At the r2SCAN level, Cu3SbTe4 (I-42m) shows a mass density of 6.12 g cm⁻³, an energy relative to the most stable decomposition products of 10 meV per atom, an energy of cohesion of 3.00 eV/atom and a DOS at EF of 0.26 per eV per atom.